Simulation summary

SiHI$_{2}$_ads → SiHI_ads + I_ads step on the Ru/Si-terminated surface of CsCl-type RuSi(110) by harmonic transition-state theory on rev-vdW-DF2 (remark: this method missed its lab check on barriers) → log10 of the forward rate constant in s⁻¹ (200 °C) 9.2, log10 of the forward rate constant in s⁻¹ (300 °C) 9.8, log10 of the forward rate constant in s⁻¹ (400 °C) 10.3, log10 of the backward rate constant in s⁻¹ (300 °C, per site at unit coverages) 10.1
NiSi$_{2}$ (space group Fm-3m, #225), Si vacancy by RPBE + dilute-defect thermodynamics (remark: the same calculation in r2SCAN missed its lab check on diffusion in compounds; which defect holds an off-stoichiometry is unsure) → effective (Arrhenius) formation energy at 300 °C (stoichiometric crystal) 0.66 eV, effective (Arrhenius) formation energy at 300 °C (0.2 at.% excess Ni) 0.35 eV, effective (Arrhenius) formation energy at 300 °C (0.2 at.% excess Si) 1.01 eV
W(110) (clean surface), reaction SiMe3(NHSiMe3) → Si2C5H16N* + CH3* (SiMe3(NHSiMe3) = hexamethyldisilazane), 1.13 nm² cell, gas at 10 Pa by transition-state theory on r²SCAN+rVV10 (remark: this method missed its lab check on sticking probabilities; the product can fall back, so it assumes a further step that takes 1 s; with estimated vibrations) → log10 of the net rate per site in s⁻¹, ignoring competing reactions (150 °C) 3.7, log10 of the net rate per site in s⁻¹, ignoring competing reactions (250 °C) 2.4, log10 of the net rate per site in s⁻¹, ignoring competing reactions (350 °C) 1.5, log10 of the net rate per site in s⁻¹, ignoring competing reactions (450 °C) 0.4
cassiterite (SnO$_{2}$), Au interstitial, with the pure elements as reservoirs by r²SCAN with HSE06 band edges (remark: a lower state may be missing; not checked against measurements) → formation energy with Fermi level in mid gap 4.45 eV, most stable charge with Fermi level in mid gap 2 e
a 6-atom Ti cluster on bare cubic TaN(100), distorted, lowest heaped or upright form by DFT (PBEsol) (remark: a soft, vacancy-free slab, unlike the real crystal) → shortest Ti-Ti distance within the cluster 2.38 Å, shortest distance to a surface N atom 1.92 Å, net Bader charge on the cluster 2.92 e, net Hirshfeld spin moment on the cluster 0.8 μB, adhesion energy against the free cluster frozen in this shape (positive if bound) 17.66 eV
gaseous Ni(vtms)(CO)2, name: dicarbonyl(vinyltrimethylsilane)nickel by ωB97M-V//ωB97X-D3(BJ) (remark: not checked against measurements; the double hybrid and the other functionals disagree) → vertical ionization energy 7.66 eV, adiabatic ionization energy 7.07 eV
T-phase (P42/nmc) ZrO$_{2}$ (001) film with 6 layers of metal ions and vacuum on both sides, indexed on a 3.6 × 3.6 × 5.2 Å cell, with 1 × (3 O replaced by 2 N) on each face per 26 Å² cell by one-shot HSE06 on r²SCAN+rVV10 orbitals and geometries (remark: not checked against measurements; it may have no barrier to the lower form; only metastable; the k-mesh can miss a band edge) → ionisation energy (mean of both faces) 5.54 eV, electron affinity (mean of both faces) 2.52 eV, calculated band gap (counting any surface states) 3.01 eV
monoclinic P21/c ZrO$_{2}$ doped with 6.25% Ti on the cation sites, clamped to the polar phase's (111) plane at -2% biaxial strain, in its own lowest orientation, one quasi-random Zr30Ti2O64 cell by HSE06 on r²SCAN+rVV10 geometries (remark: not checked against measurements; the monoclinic phase is strongly distorted) → highest filled level relative to the polar Pca21 film's (aligned at the anions) -0.15 eV, lowest empty level relative to the polar Pca21 film's (aligned at the anions) 0.15 eV